## Ti3Mn2Ni5Sb5 [Imm2]
r2SCAN meta-GGA results
bulk modulus: 126 GPa

## NaCa3Zr4N8 [R-3m]
DFT (PBEsol) results
bulk modulus: 162 GPa

## V(OH)F [R3m]
r2SCAN+rVV10 results
bulk modulus: 66 GPa

## RaAg [Cmcm]
r2SCAN meta-GGA results
bulk modulus: 20 GPa

## HfTaN [P4/nmm]
r2SCAN meta-GGA results
bulk modulus: 236 GPa

## RbAgCuTaTe4 [Ama2]
r2SCAN meta-GGA results
bulk modulus: 17 GPa

## Zr2CTe [R-3m]
DFT (PBEsol) results
bulk modulus: 143 GPa

## Li4C4Sb [P2_1/m]
DFT (PBEsol) results
bulk modulus: 80 GPa

## PaCoC2 [P4/nmm]
r2SCAN meta-GGA results
bulk modulus: 258 GPa

## PtSnS [Pca2_1]
r2SCAN meta-GGA results
bulk modulus: 126 GPa

## BaMgPt2O6 [C2/m]
r2SCAN meta-GGA results
bulk modulus: 94 GPa

## dicalcium cuprate (Ca2CuO3) [Immm]
r2SCAN+U results
bulk modulus: 125 GPa